Simulation summary

Pt_Ba in rhombohedral BaO3Ti (R3m, #160) was studied in r2SCAN with HSE06 band edges (remark: a charge may not be stable), where its zero-phonon energy for electron capture at a centre of charge +1 equals 2.21 eV, its relaxation energy for electron capture in charge state +1 equals 0.95 eV, its ⟨ħω⟩ (e⁻ capture, initial q = +1) equals 64 meV, its Huang–Rhys factor (lower bound) for electron capture in the +1 charge state equals 14.8, its classical activation energy for non-radiative electron capture by a centre of charge +1 equals 0.42 eV and its spectral width of the emission at room temperature (e⁻ capture, initial q = +1) equals 0.63 eV.

Within HSE06, Li_B in monoclinic Al7BN8 (Cm, #8) (ordered alloy) is found to have a zero-phonon energy for electron capture at a centre of charge -1 of 3.69 eV, a relaxation energy for electron capture in charge state -1 of 0.83 eV, a ⟨ħω⟩ (e⁻ capture, initial q = -1) of 79 meV, a Huang–Rhys factor (lower bound) for electron capture in the -1 charge state of 10.5, a classical activation energy for non-radiative electron capture by a centre of charge -1 of 2.45 eV and a luminescence band maximum for radiative capture of an electron by the defect with charge -1 of 2.86 eV.